Simulation summary

crystal; space group; system; functional; remark; result; experiment
orthorhombic tridymite (SiO2); C222_1; biaxial ε∥ = +0.5%, (001) plane; r²SCAN; -; computed band gap Eg 6.31 eV; unstrained SiO2 (amorphous, fused silica): band gap = 9.0 eV (298 K)
TiFeNiAl; F-43m; +4.5% biaxial strain parallel to (001), zero out-of-plane strain; EAM (force field); -; frequency of the lowest Γ-point optical mode (negative values denote imaginary frequencies) 147.7 cm^-1; -
ordered Si0.125Ge0.875; P-4m2; uniaxial strain ∥ [110]: -3%, transverse dimensions constant; GGA-PBEsol; -; "strain energy 7.931 meV/atom; σ_uniaxial (tensile > 0) -3.826 GPa"; -
Pb3Si3Ge2; Pmm2; -; optB88-vdW; -; computed band gap Eg 0.00 eV; -
PbGe3Si8; P3m1; -; rev-vdW-DF2; -; electronic DOS in a window of about ±0.4 eV centered on the Fermi energy 0.106 states/eV per atom; -
Y3Pd2Al; P4/mmm; -; GGA-PBEsol; -; bulk modulus 84 GPa; -
ThOsH6; R-3m; at p = 2 GPa; PBEsol+SOC; without LO-TO splitting; highest optical phonon frequency at Γ 2054 cm^-1; -
La5YAu4Ag2; I4mm; -; GGA-PBEsol; without LO-TO splitting; highest optical phonon frequency at Γ 132 cm^-1; -
Zr4NiGa; I422; -; r²SCAN+rVV10; -; formation enthalpy -0.39 eV per atom; -
ordered Ga0.25Al0.75Sb; Pmm2; -; r²SCAN; -; computed band gap Eg 1.07 eV; -
HfGe5N8; F-43m; -; RPA@r²SCAN; -; formation enthalpy -0.20 eV per atom; -
InGa2AsSb2; P3m1; -; HSE; -; computed band gap Eg 0.00 eV; -
NbAu3; P4/mmm; -; PET-OMat-S (machine-learned potential); without LO-TO splitting; highest optical phonon frequency at Γ 194 cm^-1; -
Re3Ga; Fm-3m; -; LDA; -; "isotropic Poisson ratio (VRH) 0.394; isotropic aggregate VP 4.837 km s⁻¹; transverse elastic wave velocity in the polycrystal 2.020 km s⁻¹; θD from elastic constants 281.2 K"; -
Ni2Al; Cmc2_1; at p = 10 GPa; EAM (force field); -; average volume per atom 11.0 Å³ per atom; -
rutile NbO2; P4_2/mnm; at p = 2.5 GPa; r²SCAN; without LO-TO splitting; highest optical phonon frequency at Γ 674 cm^-1; -